First-principles data

When randomly placed Al atoms on Si sites in NiSi2 in Fm-3m (12.1 per 100 lattice sites, or 18% of the Si sites) is calculated with DFT (PBEsol), the typical nearest-neighbor distance d(Al–Al) is 2.73 angstrom, the typical interatomic distance from aluminum to the closest nickel atom is 2.37 angstrom, the typical interatomic distance from aluminum to the closest silicon atom is 2.67 angstrom, the typical nearest-neighbor distance d(Ni–Ni) is 3.73 angstrom, the typical interatomic distance from nickel to the closest silicon atom is 2.30 angstrom and the typical nearest-neighbor distance d(Si–Si) is 2.68 angstrom.
We ran DFT (PBEsol) on randomly placed Ru atoms on Al sites in Ru2Al3 in I4/mmm (12.0 per 100 lattice sites, or 20% of the Al sites, begun with parallel moments) (remark: a cell changed shape, which a film might not allow) and found that its typical nearest-neighbor distance d(Al–Al) is 2.72 angstrom, its typical interatomic distance from aluminum to the closest ruthenium atom is 2.51 angstrom and its typical nearest-neighbor distance d(Ru–Ru) is 2.61 angstrom.